| Formula | System | Functional | Remark | NQCC C_Q for ¹⁷O [MHz] |
|---|---|---|---|---|
| a-InGaZnO4 (low density, 5.24 g/cc) | O atom (bonded to 2 In and 2 Zn at 2.02 to 2.15 Å), pristine, quenched model 5 | HSE06 on r2SCAN geometries | such values missed their lab check; a learned potential made the glass | 1.62 |